First-principles data

compound; symmetry; case; theory; remark; result; experimental value
HfGe; P-3m1; -; PBE; -; density of states within about 0.4 eV of the Fermi level 0.646 states/eV per atom; -
(100) orthorhombic ordered Ga0.2Al0.8P surface; #44; 5.8 Å slab; PBE; -; surface energy 0.93 J/m²; -
TaNbW2S8; -; neutral Ta-on-W antisite defect in a sheet, 36 atoms per supercell; r2SCAN; -; density of states within about 0.4 eV of the Fermi level 0.392 states/eV per atom; -
CaF2; Fm-3m; neutral Ca vacancy, 24-atom cell; PBEsol; -; "net spin moment of the cell 2 μB; largest spin moment on one atom 0.168 μB"; -
MoGeSi; I4mm; (110) surface, 6.9 Å film; PBE; -; density of states within about 0.2 eV of the Fermi level 0.733 states/eV per atom; -
(001) anatase-type ZrO2 surface; #141; 13.3 Å slab; PBE; -; electron affinity 2.76 eV; ZrO2 (phase not stated): electron affinity = 2.07 eV
monoclinic Sb4SSe2Te3; #8; -; PET-MAD-S 1.6+D3(BJ) (machine-learned potential); -; "shear modulus (Hill average) 18.10 GPa; Young's modulus (Hill average) 44.99 GPa; Poisson's ratio (Hill average) 0.243"; -
(100) tetragonal LaSbTe surface; #129; 10.9 Å slab; PET-OMat-S (machine-learned potential); -; surface energy 0.77 J/m²; -
monoclinic NbCl4; #12; -; r2SCAN+D3(BJ)-ATM; -; formation energy -1.60 eV per atom; formation enthalpy = -695 kJ/mol (298 K)
monoclinic Sn2Pt2S2SbSe5; #8; dopants close together; PBE+D3(BJ); -; shortest distance between the two Sb atoms 3.493 Å; -
(001) tetragonal Na4OBr2 surface; #139; 21.8 Å slab; PBE; doubtful: the cell may not be fully relaxed; ionization energy 4.19 eV; -
(001) tetragonal Ba2HfO4 surface; #139; 20.4 Å slab; MS2; doubtful: it includes the strain energy of another functional's geometry; surface energy 0.55 J/m²; -